Calculated properties

* Gd4Zr3O12 (P-1): DFT-r2SCAN hole mass (at 14° from [110]) 8.8 m_e, hole mass (at 20° from the normal to the ab plane) 15 m_e, hole mass (at 19° from [1−10]) 32 m_e